Q: What does PBEsol give for PtCu5 intermetallic (P4/mmm)?
A: The D_calc is 11.80 g/cm3, the nearest-neighbor distance averaged over all atoms is 2.504 angstrom, the cell parameter a is 2.689 angstrom, the lattice constant c is 9.977 angstrom and the Pt-site bond length averaged over the 12 nearest neighbours is 2.641 angstrom.

Task: estimate the r2SCAN result for Mg6ZnSe3Te4 (R3m).
Answer: formation energy from the elements -1.1 eV/atom